Computed values

Formula, Symmetry, Case, Theory, Remark, Result
HfO2, Pca21, "W on Hf's site, charge -1, spin 3/2, about C1 symmetry, nucleus: Hf with 7 O at 2.04 to 2.23 Å, 3.41 Å from the atom with the most spin", DD-PBE0 on HSE06 geometries, hardly checked against measurements for such a metal; the electron may be partly the host's own; the isotropic part lacks core polarization, isotropic ¹⁷⁷Hf hyperfine coupling a 4.27 MHz; axial ¹⁷⁷Hf hyperfine coupling b (A∥ = a + 2b) 0.19 MHz
α-cristobalite SiO2(101) with 2.4 OSiMe3 and 2.4 OH per nm², -, "C atom (in a molecule with no bond to the surface; bonded to H, 2 C and Zr; one of 5 alike) of intact adsorbed ZrCp(NMe2)3, coverage 0.61 per nm²", r²SCAN ΔSCF on r²SCAN+rVV10 geometries, not checked against measurements; one of several forms of this termination, "core-level C 1s binding-energy shift (relative to C bonded to H, 2 C and Zr in gaseous ZrCp(NMe2)3) -0.72 eV; initial-state part of the C 1s shift (relative to C bonded to H, 2 C and Zr in gaseous ZrCp(NMe2)3) -0.09 eV; final-state (screening) part of the C 1s shift (relative to C bonded to H, 2 C and Zr in gaseous ZrCp(NMe2)3) -0.63 eV"